Simulation summary

formula & symmetry & system & theory & mean density of states in a window of roughly ±0.2 eV centred on E_F [states/eV per atom] \\
\hline
lutetium nickel borocarbide & I4/mmm, #139 & pressure: 4 GPa & GGA-PBE & 0.487 \\
SnV2CGe2 & I-4m2, #119 & in the unit cell of SnSi2CGe2 & r²SCAN+rVV10 & 0.760 \\